Simulation summary

Within DFT (r2SCAN), Ba2Ir3SbO12 (C2) is found to have a shortest Ir–O bond length of 1.90 Å, a shortest Sb–O bond length of 1.96 Å and a shortest Ba–O bond length of 2.71 Å.
CePt2AlSi (P4/nmm) was studied in DFT (r2SCAN), where its shortest Pt–Si bond length equals 2.38 Å, its shortest Pt–Al bond length equals 2.55 Å and its shortest Ce–Pt bond length equals 3.22 Å.
In(SO₄)(OH) (C2/c, no. 15) was studied in DFT (r2SCAN), where its shortest H–O bond length equals 0.97 Å, its shortest S–O bond length equals 1.48 Å and its shortest In–O bond length equals 2.08 Å.
YSbO4 (I41/a) was studied in DFT (r2SCAN), where its shortest Sb–O bond length equals 1.90 Å and its shortest Y–O bond length equals 2.32 Å.
Within r2SCAN+rVV10, CaAcPTe (R3m, no. 160) is found to have a shortest Ac–P bond length of 3.03 Å, a shortest Ca–P bond length of 3.04 Å and a shortest Ca–Te bond length of 3.20 Å.
Within DFT (r2SCAN), CaCu(AsO4)(OH) (P212121) is found to have a shortest H–O bond length of 0.99 Å, a shortest As–O bond length of 1.68 Å, a shortest Cu–O bond length of 1.89 Å and a shortest Ca–O bond length of 2.38 Å.
Within DFT (r2SCAN), CoAu4Zn5 (P4/mmm) is found to have a shortest Co–Zn bond length of 2.56 Å and a shortest Au–Zn bond length of 2.71 Å.
Within DFT (r2SCAN), SrCuAs (P-6m2) is found to have a shortest Cu–As bond length of 2.43 Å and a shortest Sr–Cu bond length of 3.27 Å.
La2Zn (Cmcm) was studied in DFT (r2SCAN), where its shortest La–Zn bond length equals 3.18 Å.
Y₅Cr₂C₇ (Cmmm, no. 65) was studied in DFT (r2SCAN), where its minimum C–C interatomic distance equals 1.35 Å, its shortest Cr–C bond length equals 2.04 Å and its shortest Y–C bond length equals 2.31 Å.
Within DFT (r2SCAN), La₃Ni₂In₇ (Cmmm, no. 65) is found to have a shortest Ni–In bond length of 2.53 Å and a shortest La–In bond length of 3.27 Å.
FeAl₆Ge₂ (P-62m, no. 189) was studied in DFT (r2SCAN), where its shortest Fe–Al bond length equals 2.46 Å and its shortest Al–Ge bond length equals 2.58 Å.